DFT results

| formula | system | theory | remark | solution energy relative to rock-salt SrO and monoclinic ZrO2 [eV per Sr] |
|---|---|---|---|---|
| unsupported 6-cation-layer (001) slab cleaved from ferroelectric o-ZrO2 (Pca21) | P along [001], 1×2 supercell, 2 each of OH⁻ on the (+) polar surface and H⁺ on the (−) polar surface, Zr-site doping with 1 Sr plus 1 O vacancy per 53 Å² supercell, Sr in cation layer 1 counted from the (+) surface | r²SCAN+rVV10 | not checked against measurements | -1.188 |